First-principles data

r²SCAN+rVV10 run on free-standing (101) slab of polar orthorhombic (Pca21) HfO2 with 8 cation layers, polar along c, each face carrying 1 H2O per 36 Å² surface cell (remark: not checked against measurements; it may have no barrier to the lower form; only metastable) finished: ⟨d_bond⟩ in cation layer 7 from the P+ face = 2.106 Å, ⟨d_bond⟩ in cation layer 8 from the P+ face = 2.073 Å
r²SCAN+rVV10 run on a free-standing (101) film of 8 cation layers cut from polar orthorhombic (Pca21) Hf0.5Zr0.5O2, polar axis c, Hf and Zr in alternate planes, with 5 H2O taken up on each face per 37 Å² cell (remark: not checked against measurements) finished: ⟨d_bond⟩ in cation layer 7 from the P+ face = 2.136 Å, ⟨d_bond⟩ in cation layer 8 from the P+ face = 2.134 Å
r²SCAN+rVV10 run on a free-standing (112) film of 16 cation layers cut from tetragonal (P42/nmc) ZrO2, indexed on a 3.6 × 3.6 × 5.2 Å cell, bare (remark: not checked against measurements) finished: average bond distance in metal layer 7 counting inward from the surface (mean of top and bottom) = 2.158 Å, average bond distance in metal layer 8 counting inward from the surface (mean of top and bottom) = 2.155 Å